r2SCAN run on W at the coincidence interface of Ir(111) with N-terminated TiN(111), most stable site, one solute atom per 1.02 nm², matched at 16:13 surface cells, rotated by 13.9°, TiN strained by 0.8% and 0.8% (remark: an idealized interface, with no sites tried inside the TiN) finished: shortest W-N distance from the solute = 2.08 Å, shortest W-Ir distance from the solute = 2.60 Å, Bader charge of the W solute = 1.67 e, Hirshfeld magnetic moment of the W solute = 0.00 μB, Voronoi volume of the W solute = 13.1 Å³